{"formula": "intermetallic CuInSn2", "sg": "P4/mmm", "case": "V_Cu⁰, 32-atom simulation cell", "xc": "PBEsol", "electronic DOS in a window of about ±0.4 eV centered on the Fermi energy [states/eV per atom]": 0.398}
{"formula": "δ′-dititanium nitride", "case": "Au_Ti, 1 of 20 replaced", "xc": "BEEF-vdW", "electronic DOS in a window of about ±0.4 eV centered on the Fermi energy [states/eV per atom]": 0.579}
{"formula": "intermetallic Au6Cu5", "sg": "Immm", "case": "Zn_Au (next to 5 Au and 6 Cu), 1 of 18 replaced", "xc": "r2SCAN", "electronic DOS in a window of about ±0.4 eV centered on the Fermi energy [states/eV per atom]": 0.280}
{"formula": "Sc2C", "sg": "P-3m1", "case": "Na substituting for Sc, site fraction 1/18", "xc": "r2SCAN", "electronic DOS in a window of about ±0.4 eV centered on the Fermi energy [states/eV per atom]": 0.672}
{"formula": "Ta4V4GaGe3", "sg": "P2/m", "xc": "HSE06", "electronic DOS in a window of about ±0.4 eV centered on the Fermi energy [states/eV per atom]": 0.430, "excess enthalpy over a mechanical mixture of Imma TaVGa and Imma TaVGe [meV per atom]": -11.71}
{"formula": "NbW3Mo2", "sg": "P4/mmm", "xc": "LDA", "electronic DOS in a window of about ±0.4 eV centered on the Fermi energy [states/eV per atom]": 0.495}
{"formula": "scandium manganese arsenide (Sc6MnAs2)", "sg": "P-62m", "xc": "PBEsol+U", "electronic DOS in a window of about ±0.4 eV centered on the Fermi energy [states/eV per atom]": 0.882}
{"formula": "Ca2CoPtN", "sg": "P4/mmm", "case": "neutral Co-on-Pt antisite, 30-atom cell", "xc": "r2SCAN+rVV10", "remark": "doubtful: the cells may be in different spin or electronic states, so their differences needn't come from the stated change", "electronic DOS in a window of about ±0.4 eV centered on the Fermi energy [states/eV per atom]": 0.359}
{"formula": "tantalum tungsten titanium carbide (Ta2W3TiC6)", "sg": "P4mm", "case": "Sn_Ta (site 2 of 2), 1 of 8 replaced", "xc": "SOGGA", "electronic DOS in a window of about ±0.4 eV centered on the Fermi energy [states/eV per atom]": 0.378}
{"formula": "intermetallic ScPdGa4", "sg": "P2_1/m", "case": "Pd_Ga⁰ (6-fold site), 24-atom simulation cell", "xc": "HSE06", "electronic DOS in a window of about ±0.4 eV centered on the Fermi energy [states/eV per atom]": 0.270}
{"formula": "intermetallic Y2NbIr3", "sg": "P6_3/mmc", "xc": "HSE06", "electronic DOS in a window of about ±0.4 eV centered on the Fermi energy [states/eV per atom]": 0.521}
{"formula": "ordered Si0.5Ge0.25Sn0.25", "sg": "Imm2", "case": "Sb_Sn, 1 of 8 replaced", "xc": "MS-B86bl", "electronic DOS in a window of about ±0.4 eV centered on the Fermi energy [states/eV per atom]": 0.185}
{"formula": "Ni2Pd4AgBi", "sg": "P4/mmm", "xc": "r2SCAN", "electronic DOS in a window of about ±0.4 eV centered on the Fermi energy [states/eV per atom]": 0.717, "spin polarization P close to the Fermi level [%]": -49.51, "modulus of rigidity (Hill average) [GPa]": 42.20, "Young's modulus (Voigt–Reuss–Hill average) [GPa]": 115.0, "single-crystal elastic constant C11 [GPa]": 213.3, "single-crystal elastic constant C12 [GPa]": 69.59}
{"formula": "ordered Hf2Te0.25Se0.25S0.5", "sg": "Imm2", "xc": "r2SCAN", "electronic DOS in a window of about ±0.4 eV centered on the Fermi energy [states/eV per atom]": 0.406, "excess enthalpy over a mechanical mixture of P-6m2 Hf4SeS and P-6m2 Hf4TeS [meV per atom]": 13.35}
{"formula": "ordered Zr0.5Ti2.5O4", "sg": "Cmmm", "xc": "PBEsol", "electronic DOS in a window of about ±0.4 eV centered on the Fermi energy [states/eV per atom]": 0.385, "excess enthalpy over a mechanical mixture of I4/mmm Ti3O4 and I4/mmm Zr3O4 [meV per atom]": 19.18}
{"formula": "palladium germanide (Pd2Ge)", "sg": "P31m", "case": "Bi_Pd (11-fold site), 1 of 18 replaced", "xc": "PBEsol", "electronic DOS in a window of about ±0.4 eV centered on the Fermi energy [states/eV per atom]": 0.242}